Calculations on the (11-20) surface of SnGe3 in R3m (8.5 Å film, hydrogen-capped) with LDA yield a CBM depth below vacuum of 3.8 eV.